First-principles data

Formula  Symmetry  Case  Theory  Remark  Pair interaction energy (negative = attractive) [eV]
Se18S8I  C2  middle pair  rVV10  -  -0.277
Mn2ZnGa9  No. 8  close pair  r2SCAN  doubtful  0.018
Pd9PtAl4  No. 1  close pair  HSE06  doubtful: it includes the strain energy of another functional's geometry  0.171
Mg2Cd4Zn2PTe7  No. 8  far pair  vdW-DF2  doubtful: it includes the strain energy of another functional's geometry  -0.006
ZnIn5As5Sb  No. 42  middle pair  LDA  doubtful: it includes the strain energy of another functional's geometry  -0.064
Ga13Pb2Al10N25  P1  close pair  PBEsol+D3  doubtful: it includes the strain energy of another functional's geometry  -0.335
Hg13Bi2Se9Te6  No. 1  close pair  HSE06  doubtful: it includes the strain energy of another functional's geometry  -0.734
Be2Cu4Sn2PS7  No. 8  far pair  PBEsol  -  -0.004
Y2Sc2CdIn11  No. 8  far pair  r2SCAN+SOC  doubtful: the reference from which the result counts may be unsound  -0.098
Mo10B5C  No. 22  far pair  HSE06  doubtful: it includes the strain energy of another functional's geometry  -0.032
CdIn7Se8  No. 8  far pair  PBEsol+D3  doubtful: it includes the strain energy of another functional's geometry  0.051
Nb9Pd25Au2  No. 8  close pair  PET-OMAD-S (machine-learned potential)  -  0.036
La6Au3Cd2Cu10Sn9  No. 5  middle pair  PET-OMAD-S (machine-learned potential)  -  0.017
Sr4Pt2Cu6PbAs7  No. 8  far pair  PBEsol  doubtful: the cells may differ in a second way, such as a distortion that only some of them made, so their differences needn't come from the stated change  -0.216
Ca7Mg2SN5  No. 1  far pair  MACE-MPA-0+D3(BJ) (machine-learned potential)  doubtful: the cells may differ in a second way, such as a distortion that only some of them made, so their differences needn't come from the stated change  0.417
Sc2Cu2Hf2AsS7  No. 1  close pair  PET-MAD-S 1.6 (machine-learned potential)  -  -0.723
Pt6NbAl8  No. 8  close pair  HSE06  doubtful: it includes the strain energy of another functional's geometry  -0.581
Cu10In5B5As2S18  P1  far pair  r2SCAN+rVV10  -  0.027
Na7PbLi8S8  No. 8  middle pair  PET-OMat-S (machine-learned potential)  -  0.366
Bi6S11I  No. 1  middle pair  HSE06+D3(BJ)  doubtful: it includes the strain energy of another functional's geometry  -1.085
Ti4TaW13  Cm  far pair  PBEsol  doubtful: the reference from which the result counts may be unsound  0.051
Mg6PSe5  Cm  close pair  HSE06  doubtful: it includes the strain energy of another functional's geometry  -1.950
Zr6NiSi5  P-1  far pair  SOGGA  doubtful: it includes the strain energy of another functional's geometry  0.126
SnPt7Al4  No. 8  close pair  CHGNet 0.3.0 (machine-learned potential)  -  0.146
Ag4Hg2Ge2PS7  No. 8  far pair  PBEsol  -  0.004
Nb12Al13Co  P2/m  far pair  HSEsol  doubtful: it includes the strain energy of another functional's geometry  0.255
Ag25Ge2  No. 166  far pair  GFN1-xTB (tight binding)  doubtful: the run may have ended in a false, metastable or unconverged electronic or spin state  -4.808
SrHf14Si9  No. 8  close pair  r2SCAN  doubtful  -0.479
TaMo3Se7Cl  P1  middle pair  rVV10  doubtful: the cell, or its vacuum, may be too small for this result  0.450
Hg6Zn3TeS5Se3  P1  close pair  MACE-MPA-0 (machine-learned potential)  -  -0.174
Ga6AlCN6  C2  middle pair  r2SCAN+D3(BJ)-ATM  doubtful  -0.040
HfSc8Ge3N3  No. 8  far pair  HSE06  doubtful: it includes the strain energy of another functional's geometry  0.302